Simulation summary

formula, system, theory, remark, free energy of reaction ΔG_r (T = 25 °C) [kJ mol⁻¹]
aqueous reaction H3PO4 + [Si(OH)3(OAl(OH)3)]⁻ → [P(O)(OH)2(OAl(OH)3)]⁻ + Si(OH)4, "undissociated molecules at 1 mol/L in pure water, no explicit solvent", PBE0-D3(BJ)/SMD//B3LYP-D4, checked against only a few measurements, -35.1
the aqueous reaction HF + Si(NH2)3(SiH3) → SiF(NH2)3 + SiH4, "undissociated molecules at 1 mol/L in pure water, no explicit solvent", ωB97M-V/C-PCM//B3LYP-D4, checked against only a few measurements, -174.7
Br2 + GaCl2(AsH2)(H2O) reaction yielding AsH2Br + GaBrCl2(H2O) in water, "undissociated molecules at 1 mol/L in pure water, no explicit solvent", ωB97M-V/C-PCM//B3LYP-D4, checked against only a few measurements, -194.5
exchange reaction B(OH)2(OB(OH)2) + H3PO4 → P(O)(OH)2(OB(OH)2) + B(OH)3 in aqueous medium, "undissociated molecules at 1 mol/L in pure water, no explicit solvent", r2SCAN-D4/SMD//B3LYP-D4, checked against only a few measurements, -0.6